DFT-HSE06 run on orthorhombic Nb3CuAu2Zn6 (Cmmm) finished: density of states within about 0.4 eV of the Fermi energy = 0.328 states/eV per atom, formation energy referenced to the P4/mmm phases of NbCuZn2 and NbAuZn2 = -10.88 meV atom⁻¹
DFT-PBEsol run on monoclinic Rh4Co (C2/m) finished: unit cell dimension a = 4.593 angstrom, lattice parameter b = 2.647 angstrom, length of lattice vector c = 10.80 angstrom, ρ = 12.02 g cm⁻³, average nearest-neighbor distance ⟨d_NN⟩ = 2.589 angstrom, mean separation ⟨d⟩ between cobalt and its 12 closest neighbors = 2.601 angstrom